r²SCAN+rVV10 with HSE06 band edges gives F replacing S (F_{S}) in Cd4TeSe2S (I-42m) (at the chemical potential limit most favorable to the defect) (remark: further charges may be stable) a formation energy with Fermi level at valence band top (charge +1) of -0.15 eV and a formation energy with Fermi level at valence band top (charge -1) of 2.65 eV.